Simulation summary

We ran r²SCAN+rVV10 on MgGa₂Se₄ [R3̄m] and found that its electron band mass is 0.14 m0.
We ran BLYP on CdPtSn2O6 [Cmmm] (+1.5% uniaxial strain along [001], other dimensions held) and found that its electronic DOS in a window of about ±0.2 eV centered on the Fermi energy is 0.111 states/eV per atom, its strain-induced change in total energy is 1.952 meV/atom and its longitudinal stress in uniaxial tension (+) or compression (−) is 3.008 GPa.
When ordered GaP₀.₇₅Sb₀.₂₅ [Amm2] is calculated with r²SCAN, the lowest optical-branch frequency at the BZ center (negative for an imaginary mode) is 53.35 cm^-1, the directionally averaged lattice thermal conductivity κL at room temperature is 28.15 W m-1 K-1 and the mean κ_lat of the monoisotopic crystal at room temperature is 29.16 W m-1 K-1.
We ran PBEsol+SOC on orthorhombic CuGeO₃ [Pmma] (remark: not the ground state) and found that its largest on-site spin moment is 0.613 Bohr magnetons and its largest magnitude of the atomic orbital moment μL is 0.057 Bohr magnetons.
We ran r²SCAN on Pb₂Sn₂TeSSe₂ [Pm] (remark: doubtful: the gap is so narrow that the bands may be inverted) and found that its electron band mass is 0.30 m0.
We ran HSE06 on BeHgZn₃S₅ [R3m] and found that its electron band mass is 0.24 m0.
When In₄Sn [C2/m] is calculated with PBEsol, the electronic DOS in a window of about ±0.2 eV centered on the Fermi energy is 0.436 states/eV per atom.
When cubic perovskite CsYbCl₃ [Pm3̄m] is calculated with SevenNet-0 (machine-learned potential), the lowest optical-branch frequency at the BZ center (negative for an imaginary mode) is 32.20 cm^-1.
When ordered Mg₀.₅Zn₀.₅O [P4̄m2] (+2% uniaxial strain along [001], other dimensions held) is calculated with rigid-ion Morse (force field), the strain-induced change in total energy is 2.231 meV/atom and the longitudinal stress in uniaxial tension (+) or compression (−) is 2.989 GPa.
When MoIr₅ [Cmmm] (on the lattice of CrIr5) is calculated with WC, the electronic DOS in a window of about ±0.2 eV centered on the Fermi energy is 0.708 states/eV per atom.
We ran r²SCAN+SOC on W₅Ag [Cmmm] and found that its electronic DOS in a window of about ±0.4 eV centered on the Fermi energy is 0.719 states/eV per atom.
When MgAl₅ [P6̄m2] is calculated with r²SCAN+rVV10, the electronic DOS in a window of about ±0.2 eV centered on the Fermi energy is 0.385 states/eV per atom.
When CsKNaSb [P3̄m1] is calculated with MACE-MPA-0 (machine-learned potential), the volume per atom is 42.7 Å³ per atom.
We ran r²SCAN on GeMg₄SeTe₄ [I4/mmm] (at 4 GPa) and found that its lowest optical-branch frequency at the BZ center (negative for an imaginary mode) is -109.6 cm^-1.
When SrLaAgAl [F4̄3m] (on the lattice of SrLaAgSn) is calculated with r²SCAN, the avg. NN distance rNN is 3.403 angstrom and the mean distance between the aluminum site and the 8 closest atoms is 3.403 angstrom.
When ZrTiNi2Ge4 [P4mm] (at 10 GPa) is calculated with r²SCAN (remark: without LO-TO splitting), the highest Γ-point phonon frequency is 302 cm^-1.
We ran SG4 on Cd₃Hg₂SeTe₄ [I4̄m2] and found that its volume per atom is 33.2 Å³ per atom.
We ran LDA on CsTlTaSI₅ [Imm2] and found that its E_f is -1.07 eV atom⁻¹.
When LaZnAl [Imma] is calculated with SCAN+rVV10, the E_f is -0.47 eV atom⁻¹.
We ran revM06 on In3GaTeS3 [Pm] (+1.5% biaxial strain in the (001) plane, other dimensions held) and found that its computed electronic band gap is 3.18 eV.
When W₃NbGeSi₇ [P4mm] is calculated with PET-MAD-S 1.6 (machine-learned potential), the lowest optical-branch frequency at the BZ center (negative for an imaginary mode) is 85.30 cm^-1.
We ran r²SCAN on SrCo₂Al₃ [P6/mmm] and found that its lowest optical-branch frequency at the BZ center (negative for an imaginary mode) is 100.3 cm^-1.
When Zn₃WN₄ [I4̄2m] (-3% biaxial strain in the (100) plane) is calculated with PBEsol, the volume per atom is 11.7 Å³ per atom.
When CsScCdI₆ [P312] is calculated with PET-MAD-S 1.6 (machine-learned potential), the elastic stiffness c44 is 4.75 GPa, the ν_VRH is 0.324, the longitudinal wave velocity of the polycrystalline aggregate is 2.131 km s⁻¹, the S-wave velocity of the polycrystalline material is 1.086 km s⁻¹ and the Debye temperature ΘD from the average sound velocity is 99.65 K.
We ran PBEsol on Sr3Y2Ag2O5Se2 [I4/mmm] and found that its computed electronic band gap is 1.06 eV.
We ran MACE-MPA-0 (machine-learned potential) on Be₄Se₃O [Amm2] and found that its volume per atom is 15.4 Å³ per atom.
We ran MACE-MPA-0 (machine-learned potential) on ScZrRuCu [P4mm] and found that its Voigt–Reuss–Hill shear modulus is 47.91 GPa, its Young's modulus (Voigt–Reuss–Hill average) is 126.2 GPa, its elastic stiffness c11 is 196.9 GPa, its elastic stiffness c12 is 74.22 GPa, its elastic stiffness c13 is 83.24 GPa and its elastic stiffness c33 is 163.7 GPa.
We ran r²SCAN on SrPt2Zn3 [P6/mmm] and found that its ab-plane electron-phonon resistivity at room temperature is 20.68 μΩ·cm, its c-axis electron-phonon resistivity at room temperature is 6.372 μΩ·cm, its EPC constant λ is 0.444 and its electron mean free path at room temperature is 9.549 nm.
When BaCN₂ [R3̄m] (-1% biaxial strain in the (0001) plane) is calculated with G0W0+BSE, the lowest direct exciton binding energy is 1.095 eV and the refractive index at λ = 589 nm from the Bethe–Salpeter equation is 1.884.
When NiCu₇ [Fm3̄m] is calculated with HSE06, the electronic DOS in a window of about ±0.2 eV centered on the Fermi energy is 0.206 states/eV per atom.
When PdNi₂Al [P4/mmm] (at 7.5 GPa) is calculated with PET-OMat-S (machine-learned potential), the lowest optical-branch frequency at the BZ center (negative for an imaginary mode) is 157.0 cm^-1.
We ran HSE06 on SrMnSn [P4/nmm] and found that its total magnetic moment per atom is 0.00 μB/atom.